DFT results

When MgNiIn (space group I4mm) (lattice fixed to that of MgPtIn) is calculated with LDA, the density of states within about 0.2 eV of the Fermi level is 0.442 states/eV per atom and the mean Fermi velocity is 6.412 10⁵ m/s.
When Pb4GeSn3 (space group Cmm2) is calculated with PET-MAD-S 1.6 (machine-learned potential), the volume is 36.7 Å³ per atom.
When Cs3TeO4H (space group P-43m) is calculated with AM05 (remark: doubtful), the mean electronic relative permittivity is 2.877 and the long-wavelength refractive index (mean over directions) is 1.696.
We ran HSE06 on KTlCu₂BrCl₃ (space group P1) (remark: doubtful) and found that its mean electron mass is 0.89 electron masses.
When TaMn₄Ru (space group F-43m) (+1% (111) biaxial strain) is calculated with MACE-MPA-0 (machine-learned potential), the lowest optical phonon at the zone centre (negative if imaginary) is -25.25 cm⁻¹.
We ran PBEsol on SrMoF₆ (space group R-3) and found that its energy of formation is -3.00 eV per atom.
We ran HSE06 on AgCuBr₆ (space group P312) and found that its density of states within about 0.2 eV of the Fermi level is 0.759 states/eV per atom.
We ran HSE06 on AlB2N3 (space group Cm) (at 5 GPa) and found that its calculated band gap is 3.97 eV.
When Li₂LaAgI₆ (space group P-3m1) is calculated with PBEsol, the energy of formation is -1.19 eV per atom.
When CdSn₃Se₄ (space group Pm-3m) is calculated with PET-OMAD-S (machine-learned potential), the bulk modulus is 51 GPa.
When GaAl₆P₇ (space group I-4m2) is calculated with PBEsol, the volume is 20.4 Å³ per atom.
When Sc2SSe2 (space group C2/m) is calculated with PET-MAD-S 1.6 (machine-learned potential) (remark: without LO-TO splitting), the top optical phonon is 324 cm⁻¹.
We ran PBEsol on Y₃Ni₂Cu (space group P4/mmm) (remark: without LO-TO splitting) and found that its top optical phonon is 178 cm⁻¹.
When YCuAl₅ (space group P4/mmm) is calculated with r2SCAN, the lowest optical phonon at the zone centre (negative if imaginary) is 142.5 cm⁻¹.
When TlInBi₂S₄ (space group R-3m) (superlattice, 1/1 stacking) is calculated with AM05, the volume is 26.2 Å³ per atom.
We ran r2SCAN on Ta₂Ti₃C₂N₃ (space group P-6m2) and found that its density is 8.992 g/cm³, its mean distance to the nearest neighbour is 2.192 Å, its lattice constant a is 2.964 Å, its lattice constant c is 13.87 Å and its mean distance from the Ti site to its 6 nearest neighbours is 2.192 Å.
When Hf₂VMoGa₂ (space group P-4m2) is calculated with PET-OMat-S (machine-learned potential), the elastic constant C44 is 82.08 GPa and the Poisson's ratio (Hill average) is 0.343.
When CaMgAgAuGa (space group C2221) is calculated with PBEsol, the lowest optical phonon at the zone centre (negative if imaginary) is 30.09 cm⁻¹.
When Ga₃AlPSb₃ (space group Amm2) is calculated with HSE06, the calculated smallest direct gap is 0.217 eV.
We ran SevenNet-l3i5 (machine-learned potential) on Ti3Ir2PtAl3 (space group P-62m) and found that its elastic constant C44 is 43.67 GPa, its Poisson's ratio (Hill average) is 0.380, its longitudinal speed of sound in a polycrystal is 4.820 km/s, its transverse speed of sound in a polycrystal is 2.121 km/s and its elastic Debye temperature is 287.2 K.
When gallium monoxide (space group Immm) (at a pressure of 8 GPa) is calculated with WC, the calculated band gap is 2.23 eV.
We ran r2SCAN on Mg2AgInSe4 (space group I-42m) (at 3 GPa) and found that its volume is 25.7 Å³ per atom.
When Al₄InP₄Sb (space group I-4) is calculated with HSE06, the density is 3.382 g/cm³, the mean distance to the nearest neighbour is 2.418 Å, the lattice constant a is 8.983 Å, the lattice constant c is 5.701 Å, the mean distance from In to its 4 nearest neighbours is 2.563 Å and the mean distance from Al to its 4 nearest neighbours is 2.443 Å.
When SrMo₂Si₂C (space group P4/mmm) is calculated with rVV10, the calculated band gap is 0.00 eV.
We ran PBEsol+DMFT on wolframite-type nickel molybdate (-3% (001) biaxial strain) (remark: not the ground state) and found that its largest lasting moment of a d shell in the paramagnet is 1.810 μB and its largest instantaneous moment of a d shell is 1.869 μB.
We ran r²SCAN+D3(BJ)-ATM on HfVI₆ (space group C2/m) and found that its net moment is 0.00 μB per atom.
When BaSrAl₄S₄Se₄ (space group C222) (at a pressure of 2 GPa) is calculated with r2SCAN, the static permittivity is 7.9.
We ran WC on A15 niobium-tin (+1.6% uniaxial deformation along [001]) and found that its density of states within about 0.2 eV of the Fermi level is 1.322 states/eV per atom.
When LuScIn₂N₄ (space group P2/m) is calculated with PET-OMAD-S (machine-learned potential), the lowest optical phonon at the zone centre (negative if imaginary) is 117.1 cm⁻¹, the mean lattice thermal conductivity at 300 K is 7.008 W/(m K) and the mean lattice thermal conductivity at 300 K with a single isotope of each element is 7.012 W/(m K).
When Cr₃CoSn₂ (space group P4mm) is calculated with N12, the volume is 14.1 Å³ per atom.
We ran MS-PBEl on Ca₃SnPb₂Se₆ (space group C2/m) and found that its energy of formation is -1.26 eV per atom.
We ran PET-MAD-S 1.6 (machine-learned potential) on Ge3Si2C3 (space group Fmm2) and found that its volume is 13.3 Å³ per atom.